crystal; space group; case; theory; remark; result
In4PAs3; P-43m, No. 215; -; r2SCAN; -; formation enthalpy -0.38 eV per atom
In2GaP3; Imm2; -0.8% uniaxial strain along [001]; PBEsol; -; V/N 23.4 Å^3/atom
Al2YLaO6; R32, No. 155; +3.6% uniaxial strain along [11-20]; r2SCAN+D3(BJ); doubtful: the cells may differ in a second way, such as a distortion that only some of them made, so their differences needn't come from the stated change; theoretical direct band gap 4.879 eV
ZnCdO2; R3m, No. 160; -; PBEsol; -; "a-axis lattice constant 3.354 angstrom; lattice parameter c 16.96 angstrom; ρ 6.322 g/cm3; average nearest-neighbor distance ⟨dNN⟩ 2.013 angstrom"
In8Se7S; Pm, No. 6; -; rev-vdW-DF2; -; theoretical band gap Eg 0.23 eV
ZnMgO2; R-3m, No. 166; -1% uniaxial strain along [0001]; r2SCAN; -; "lowest ω_opt(Γ) (< 0 if imaginary) 115.9 1/cm; direction-averaged optical dielectric constant 3.753; n_avg (long-wavelength limit, mean over directions) 1.937; Δn (ne − no) -0.037"
NbTa2VC4; Pmm2, No. 25; -2.25% uniaxial strain along [100], other dimensions held; r2SCAN; -; "E_strained − E_unstrained 10.77 meV/atom; tension-positive uniaxial stress -14.10 GPa"
TiCdN2; R-3m, No. 166; -; HSEsol; -; theoretical direct band gap 2.201 eV
SbVSe4; -; sheet, +1.6% uniaxial strain in its plane, at right angles to a shortest lattice vector, other dimensions held; PBEsol; -; magnetic moment per atom 0.04 μ_B/atom
MoWP2Cl2; P-6m2, No. 187; at 3 GPa; r2SCAN; -; average DOS within approximately ±0.2 eV of the Fermi level 0.637 states/eV per atom
LiNaB2Cl8; Amm2, No. 38; -; PBEsol; -; "ρ 2.006 g/cm3; average nearest-neighbor distance ⟨dNN⟩ 1.984 angstrom; a-axis lattice constant 8.404 angstrom; lattice parameter b 7.859 angstrom; lattice parameter c 8.400 angstrom; average Cl-site bond length (first coordination sphere) 1.853 angstrom"
VTaO5; P21/m, No. 11; -3% biaxial strain in the (010) plane; PET-OMat-S (machine-learned potential); -; "E_strained − E_unstrained 21.25 meV/atom; mean in-plane stress σ∥ (positive = tensile) -9.667 GPa"
InB3As4; P-43m, No. 215; -; LDA; -; theoretical band gap Eg 0.00 eV
NaBaZrTaO6; F-43m; -; LDA (VWN); -; electron effective mass m* 0.45 mₑ
NiNbSi; F-43m, No. 216; -; MACE-MPA-0 (machine-learned potential); -; formation enthalpy -0.41 eV per atom
W2NbTaS8; P-6m2, No. 187; -; GFN1-xTB (tight binding); -; incompressibility 59 GPa